Q: What does MACE-MPA-0 (machine-learned potential) give for InGa2As2Sb (P3m1, No. 156) (under biaxial strain of -1% in the (10-10) plane)?
A: The strain-induced change in total energy is 1.656 meV atom⁻¹ and the mean biaxial stress (tension positive) is -0.957 GPa.

Q: What does PBE+D3(BJ) give for NaCuF2 (P4/mmm, No. 123)?
A: The Fermi-surface average of vF is 1.835 10⁵ m/s.